compound & space group & system & method & remark & result \\
\hline
Cmcm FeAl6(001) on P63/mmc Ru(0001), fit 2 & - & - & r2SCAN+rVV10 & - & work of separation per unit area 4.67 J/m2; shortest interatomic distance across the interface 2.51 Å; CPD -0.915 eV \\
P63/mmc Ti2GaN(0001) on Pm-3m Cu3Au(111) & - & - & r2SCAN+rVV10 & - & work of separation per unit area 4.17 J/m2; shortest interatomic distance across the interface 2.51 Å; CPD -0.112 eV \\
Mg(10-11)/CuPN2(110) & - & - & r2SCAN+rVV10 & this method failed a lab check: work of separation & work of separation per unit area 2.23 J/m2 \\
BiOI(001)/BaO(100) & - & - & r2SCAN+rVV10 with HSE06 band edges & - & valence-band edge of BiOI above that of BaO -2.13 eV; conduction-band edge of BiOI above that of BaO -3.35 eV \\
Rh(100)/InAs(100) & - & - & r2SCAN+rVV10 with HSE06 band edges & this method failed a lab check: a barrier's change between two metals on one substrate & barrier height Φ_Bn 0.0607 eV; barrier height Φ_Bp 0.230 eV \\
CaZn2As2(0001)/rhombohedral InSe(0001) & - & - & r2SCAN+rVV10 & - & work of separation per unit area 0.466 J/m2; shortest interatomic distance across the interface 2.71 Å; dipole potential step across the interface 0.166 eV \\
MgGeP2(001)/Mg2GeO4(110), fit 2 & - & - & r2SCAN+rVV10 & - & work of separation per unit area 1.78 J/m2; shortest interatomic distance across the interface 1.82 Å; dipole potential step across the interface -0.261 eV \\
interface of InAs with In0.6875Al0.3125As0.9375Sb0.0625 (substrate: InAs(001)) & - & - & HSE06 + SOC & - & conduction-band edge of In0.6875Al0.3125As0.9375Sb0.0625 above that of InAs 0.374 eV; valence-band edge of InAs above that of In0.6875Al0.3125As0.9375Sb0.0625 -0.00105 eV; calculated energy gap of InAs 0.300 eV; calculated energy gap of In0.6875Al0.3125As0.9375Sb0.0625 0.673 eV \\
V3Si(100)/Mg(10-10), fit 4 & - & - & r2SCAN+rVV10 & - & work of separation per unit area 2.36 J/m2; shortest interatomic distance across the interface 2.54 Å; CPD 0.647 eV \\
Im-3m Li(111) on I4/mmm Mn2Au(110), fit 3 & - & - & r2SCAN+rVV10 & - & work of separation per unit area 1.86 J/m2; shortest interatomic distance across the interface 2.62 Å; CPD -1.80 eV \\
TaNbO4 & I41 & - & r2SCAN, harmonic & - & minimum optical phonon frequency at q = 0 (r2SCAN, imaginary given as negative) 62 cm-1; r2SCAN maximum zone-center phonon frequency without the nonanalytic correction 777 cm-1; lowest wavenumber of the cell-doubling phonons calculated with r2SCAN (negative if imaginary) 52 cm-1; softest unstable phonon frequency calculated with the r2SCAN functional (negative, or 0 if there is none) 0 cm-1; highest r2SCAN phonon frequency 778 cm-1; r²SCAN mean phonon frequency 362 cm-1 \\
Hf5Si3(10-10)/MgPd(110) & - & - & r2SCAN+rVV10 & - & work of separation per unit area 3.26 J/m2; shortest interatomic distance across the interface 2.72 Å; CPD -0.262 eV \\
NbSe2(0001)/InSe(0001) [P6_3/mmc] & - & - & r2SCAN+rVV10 with HSE06 band edges & this method failed a lab check: a barrier's change between two metals on one substrate & barrier height Φ_Bn 0.998 eV; barrier height Φ_Bp 0.123 eV \\
R-3m Bi2GeTe4(0001) on Cmcm Al2TiO5(011) & - & - & r2SCAN+rVV10 & - & work of separation per unit area 0.234 J/m2; shortest interatomic distance across the interface 3.15 Å; dipole potential step across the interface -0.195 eV \\
Pr2O2Se(0001)/hexagonal MoTe2(0001) & - & - & r2SCAN+rVV10 & - & work of separation per unit area 0.376 J/m2; shortest interatomic distance across the interface 3.17 Å; dipole potential step across the interface -0.105 eV \\
plutonium gallium antimonide (PuGaSb2) & C222_1 & - & r2SCAN & - & K_0 62 GPa \\
In(001)/LaZn5(0001), fit 3 & - & - & r2SCAN+rVV10 & - & work of separation per unit area 1.77 J/m2; shortest interatomic distance across the interface 2.84 Å; CPD -0.624 eV \\
Y5Si3 & P63/mcm & partner: MgO(001), face: (1 0 0) & r2SCAN & - & r2SCAN-calculated adhesion work W_adh at the interface with MgO(001) 0.53 J/m2; W_ad/W_coh on MgO(001) (r2SCAN) 0.19 \\
SrTiO3(100)/La3TaO7(100), fit 2 & - & - & r2SCAN+rVV10 & - & work of separation per unit area 1.70 J/m2; shortest interatomic distance across the interface 1.88 Å; dipole potential step across the interface 3.39 eV \\
Ta(110)/KCl(100), fit 2 & - & - & r2SCAN+rVV10 & - & shortest interatomic distance across the interface 2.67 Å; dipole potential step across the interface 2.35 eV \\
hexagonal CdSe(0001)A/ZnGeO3(0001) & - & - & r2SCAN+rVV10 with HSE06 band edges & - & valence-band edge of CdSe above that of ZnGeO3 2.26 eV; conduction-band edge of CdSe above that of ZnGeO3 -0.745 eV \\
NiS(10-11)/ZnPtF6(11-20), fit 2 & - & - & r2SCAN+rVV10 with HSE06 band edges & this method failed a lab check: a barrier's change between two metals on one substrate & barrier height Φ_Bn 0.752 eV; barrier height Φ_Bp 3.52 eV \\
In(101)/BaAg5(0001) & - & - & r2SCAN+rVV10 & - & work of separation per unit area 1.59 J/m2; shortest interatomic distance across the interface 2.91 Å; CPD -0.227 eV \\
P4/nmm InBi(102) on Fm-3m Pd(111) & - & - & r2SCAN+rVV10 & - & work of separation per unit area 2.39 J/m2; shortest interatomic distance across the interface 2.57 Å; CPD -1.17 eV \\
Li3Sb(110)/AgCd2GaS4(100) & - & - & r2SCAN+rVV10 & - & work of separation per unit area 0.922 J/m2; shortest interatomic distance across the interface 2.35 Å; dipole potential step across the interface -0.437 eV \\
interface of CdTe with MgTe (substrate: CdTe(110)) & - & - & HSE06 + SOC & - & conduction-band edge of MgTe above that of CdTe 0.954 eV; valence-band edge of CdTe above that of MgTe 0.671 eV; calculated energy gap of CdTe 1.27 eV; calculated energy gap of MgTe 2.89 eV \\
NdGaO3(100)/CuGaS2(110) & - & - & r2SCAN+rVV10 & - & work of separation per unit area 1.32 J/m2; shortest interatomic distance across the interface 1.90 Å; dipole potential step across the interface -1.39 eV \\
BeTe(110)/LaOBr(001) & - & - & r2SCAN+rVV10 with HSE06 band edges & - & valence-band edge of BeTe above that of LaOBr 2.19 eV; conduction-band edge of BeTe above that of LaOBr -0.455 eV \\
NbPd3(101)/NaInSe2(01-12) & - & - & r2SCAN+rVV10 & - & shortest interatomic distance across the interface 2.55 Å; dipole potential step across the interface -0.663 eV \\
InGaN2(110) [wurtzite (10-10)]/BaSiO3(001) & - & - & r2SCAN+rVV10 with HSE06 band edges & - & valence-band edge of InGaN2 above that of BaSiO3 2.19 eV; conduction-band edge of InGaN2 above that of BaSiO3 -2.67 eV \\
Cs2PtCl6(110)/BaSnO3(110) & - & - & r2SCAN+rVV10 with HSE06 band edges & - & valence-band edge of Cs2PtCl6 above that of BaSnO3 -0.298 eV; conduction-band edge of Cs2PtCl6 above that of BaSnO3 0.272 eV \\
SrAg5(11-21)/BaAg5(11-21) & - & - & r2SCAN+rVV10 & - & work of separation per unit area 1.91 J/m2; shortest interatomic distance across the interface 2.80 Å; CPD 0.304 eV \\